First-principles data

- Ta (Im-3m), Na on Ta's site: optB86b-vdW on r2SCAN geometries (remark: not checked against measurements) dissolution energy of Na, referenced to bulk Na 3.40 eV
- organosilicate glass (SiCOH) with two methyl groups to three Si (modelled as Si27C18O45H54), one HCl molecule, at one cell's lowest site, centred 3.13 Å from the nearest atom of the undisturbed glass, closest contact H to O 1.93 Å: r2SCAN on r2SCAN+rVV10 geometries (remark: not checked against measurements; the glass is a bond-switching model) gas insertion energy E_ins (w.r.t. the free gas, negative for binding) -0.21 eV
- amorphous SiO2 with one OH group to six Si (modelled as Si36O75H6), one Xe atom, at one cell's lowest site, centred 3.43 Å from the nearest atom of the undisturbed glass, closest contact Xe to O 3.50 Å: r2SCAN on r2SCAN+rVV10 geometries (remark: not checked against measurements; the glass is a bond-switching model) gas insertion energy E_ins (w.r.t. the free gas, negative for binding) -0.08 eV
- an extra Sn atom in amorphous Al2O3, charge +2, Fermi level at mid-gap, mean over cells' lowest sites: r2SCAN+rVV10 on r2SCAN geometries (remark: not checked against measurements; a learned potential made the glass) dissolution energy relative to bulk Sn 1.00 eV, solution energy relative to an isolated Sn atom -2.38 eV
- Ni (Fm-3m), F at an interstitial site (F_i), ferromagnetic, most stable site, F next to 4 Ni, F taken from F2 gas: r2SCAN on rescaled RPBE geometries (remark: not checked against measurements; this functional tends to overestimate metals' moments) solution energy E_sol excluding zero-point energy 1.10 eV, heat of solution with the ZPE correction calculated in RPBE 1.15 eV
- TiSi2 (Fddd), W at an interstitial site (W_i): DFT (r2SCAN) (remark: not checked against measurements; it pushes an atom of Ti off its site) dissolution energy of W, referenced to bulk W 3.10 eV
- amorphous SiO2, one Ar atom, at one cell's lowest site, centred 3.12 Å from the nearest atom of the undisturbed glass, closest contact Ar to O 3.15 Å: rev-vdW-DF2 on r2SCAN+rVV10 geometries (remark: not checked against measurements; a learned potential made the glass) gas insertion energy E_ins (w.r.t. the free gas, negative for binding) -0.19 eV
- TiAlN2 (I41/amd), F trapped at a vacancy of Ti, F next to 2 Ti and 5 N and 1 Al, one Al atom moved from its own site to a site of Ti, including the vacancy's formation, F taken from HF with release of H2, removed Ti referred to the pure element: RPBE on rescaled r2SCAN geometries (remark: not checked against measurements) solution energy E_sol excluding zero-point energy 5.63 eV, heat of solution with the ZPE correction calculated in r2SCAN 5.60 eV
- Al interstitial in a-W2N, relaxed from the largest voids, mean over sites: DFT (r2SCAN) (remark: not checked against measurements; a learned potential made the glass; the glass settled further at some sites) dissolution energy relative to bulk Al -0.07 eV
- NiSi (Pnma), He bound to the Si vacancy, He next to 6 Ni and 4 Si, including the vacancy's formation, He taken from He gas, removed Si referred to the pure element: r2SCAN+rVV10 on rescaled r2SCAN geometries (remark: not checked against measurements) solution energy E_sol excluding zero-point energy 3.26 eV, heat of solution with the ZPE correction calculated in r2SCAN 3.34 eV
- an extra In atom in borosilicate glass with four B to 15 Si, charge 0, mean over cells' lowest sites: HSE06 on r2SCAN geometries (remark: not checked against measurements; the glass is a bond-switching model) solution energy relative to an isolated In atom -0.08 eV
- WC (P-6m2), interstitial O, most stable site, O next to 3 W and 6 C, O taken from O2 gas: r2SCAN+rVV10 on rescaled r2SCAN geometries (remark: not checked against measurements) solution energy E_sol excluding zero-point energy 1.92 eV, heat of solution with the ZPE correction calculated in r2SCAN 2.01 eV
- TiN (Fm-3m), Mn substituting for N (Mn_N): optB86b-vdW on r2SCAN geometries (remark: not checked against measurements) defect formation energy of dissolved Mn, chemical potentials set by bulk Mn and N2 7.54 eV
- NiAl (Pm-3m), interstitial Ar, most stable site, Ar next to 4 Ni and 2 Al, Ar taken from Ar gas: PBEsol on rescaled r2SCAN geometries (remark: not checked against measurements; the small cell strains the interstitial, raising its energy) solution energy E_sol excluding zero-point energy 10.91 eV, heat of solution with the ZPE correction calculated in r2SCAN 10.96 eV
- hydrogenated amorphous SiCN with 21 atomic percent hydrogen (simulated as Si46N32C26H28), one HCl molecule, at one cell's lowest site, centred 2.33 Å from the nearest atom of the undisturbed glass, closest contact H to H 1.31 Å: rev-vdW-DF2 on r2SCAN+rVV10 geometries (remark: not checked against measurements; the glass is a bond-switching model; for the intact gas, which may also react with the glass) gas insertion energy E_ins (w.r.t. the free gas, negative for binding) -0.18 eV
- Nb2N (P-31m), Ru substituting for Nb (Ru_Nb), rich limits set by the pure elements or spontaneous vacancies, ignoring other compounds: RPBE on r2SCAN geometries (remark: not checked against measurements) solution energy of Ru under Nb-rich conditions, relative to bulk Ru 2.02 eV, solution energy of Ru under N-rich conditions, relative to bulk Ru 0.80 eV
- a-SiOCN containing 11 at.% H (Si40O40N18C10H14 cell), one N2 molecule, at one cell's lowest site, centred 2.97 Å from the nearest atom of the undisturbed glass, closest contact N to H 2.47 Å: PBE0-D3(BJ) on r2SCAN+rVV10 geometries (remark: not checked against measurements; the glass is a bond-switching model; for the intact gas, which may also react with the glass) gas insertion energy E_ins (w.r.t. the free gas, negative for binding) -0.32 eV
- hydrogenated amorphous SiCN with 39 atomic percent hydrogen (simulated as Si36N22C28H54), one CH4 molecule, at one cell's lowest site, centred 2.88 Å from the nearest atom of the undisturbed glass, closest contact H to H 2.37 Å: r2SCAN+rVV10 (remark: not checked against measurements; the glass is a bond-switching model) gas insertion energy E_ins (w.r.t. the free gas, negative for binding) -0.36 eV, ΔZPE of dissolution 0.03 eV
- Al3Sc (Pm-3m), I trapped at a vacancy of Al, I next to 4 Sc and 8 Al, including the vacancy's formation, I taken from I2 gas, removed Al referred to the pure element: DFT (r2SCAN) (remark: not checked against measurements) solution energy E_sol excluding zero-point energy 3.09 eV, heat of solution with zero-point correction 3.10 eV
- CoSi2 (Fm-3m), Ti on Si's site: PBEsol on r2SCAN geometries (remark: not checked against measurements) heat of solution of titanium (references: bulk Ti and bulk Si) 0.03 eV
- single Li interstitial in a-C:H with 36% H content, charge +1, Fermi level at mid-gap, mean over cells' lowest sites: DFT (r2SCAN) (remark: not checked against measurements; the glass is a bond-switching model) dissolution energy relative to bulk Li -0.02 eV, solution energy relative to an isolated Li atom -1.59 eV
- single Tl impurity in carbon-doped silicon oxide (SiCOH) with 25% CH2 bridging, charge +1, Fermi level at mid-gap, mean over cells' lowest sites: HSE06 on r2SCAN geometries (remark: not checked against measurements; the glass is a bond-switching model) solution energy relative to an isolated Tl atom -1.40 eV
- Ta2N (P-31m), Cl at an interstitial site (Cl_i), most stable site, Cl taken from HCl with release of H2: r2SCAN+rVV10 on rescaled r2SCAN geometries (remark: not checked against measurements; the lowest interstitial has a host atom off its site, which may take a high barrier to reach) solution energy E_sol excluding zero-point energy 6.11 eV, heat of solution with the ZPE correction calculated in r2SCAN 6.13 eV
- Ta4N3 (I4/mmm), Ru substituting for N (Ru_N), an ordered alloy, the lowest of the inequivalent sites: RPBE on r2SCAN geometries (remark: not checked against measurements) defect formation energy of dissolved Ru, chemical potentials set by bulk Ru and N2 6.88 eV
- interstitial Ni impurity in hydrogenated silicon nitride dielectric (amorphous SiN:H, [H] = 20 at.%), charge 0, mean over cells' lowest sites: HSE06 on r2SCAN geometries (remark: not checked against measurements; the glass is a bond-switching model; the glass settled further in some cells) solution energy relative to an isolated Ni atom -2.28 eV
- Al interstitial in a-SiO2, charge +1, Fermi level at mid-gap, mean over cells' lowest sites: PBEsol on r2SCAN geometries (remark: not checked against measurements; a learned potential made the glass) dissolution energy relative to bulk Al 0.74 eV, solution energy relative to an isolated Al atom -3.07 eV
- added indium atom in amorphous silicon oxycarbide with 9% C and no H, charge +1, Fermi level at mid-gap, mean over cells' lowest sites: r2SCAN+rVV10 on r2SCAN geometries (remark: not checked against measurements; the glass is a bond-switching model) dissolution energy relative to bulk In 0.34 eV, solution energy relative to an isolated In atom -2.30 eV
- TiAl (P4/mmm), N at an interstitial site (N_i), most stable site, N next to 2 Al and 4 Ti, N taken from NH3 with release of H2: r2SCAN+rVV10 on rescaled r2SCAN geometries (remark: not checked against measurements; run without spin, though r2SCAN would give the crystal moments) solution energy E_sol excluding zero-point energy -1.44 eV, heat of solution with the ZPE correction calculated in r2SCAN -1.86 eV
- Ti5Si3 (P63/mcm), Ni on Si's site, rich limits set by the pure elements or spontaneous vacancies, ignoring other compounds: DFT (r2SCAN) (remark: not checked against measurements; a lower electronic state may exist) solution energy of Ni under Ti-rich conditions, relative to bulk Ni -0.39 eV, solution energy of Ni under Si-rich conditions, relative to bulk Ni 1.79 eV
- extra Ca atom in organosilicate low-k glass (SiCOH) with one methyl group bonded to each Si, charge +1, Fermi level at mid-gap, mean over cells' lowest sites: DD-PBE0 on r2SCAN geometries (remark: not checked against measurements; the glass is a bond-switching model) solution energy relative to an isolated Ca atom -1.92 eV
- amorphous SiOₓ with x = 1.75 (modelled as Si40O70), one H2 molecule, at one cell's lowest site, centred 3.07 Å from the nearest atom of the undisturbed glass, closest contact H to O 2.85 Å: rev-vdW-DF2 on r2SCAN+rVV10 geometries (remark: not checked against measurements; the glass is a bond-switching model) gas insertion energy E_ins (w.r.t. the free gas, negative for binding) -0.15 eV
- an extra Cu atom in amorphous Ta2O5, charge +2, Fermi level at mid-gap, mean over cells' lowest sites: DD-PBE0 on r2SCAN geometries (remark: not checked against measurements; a learned potential made the glass) solution energy relative to an isolated Cu atom -3.53 eV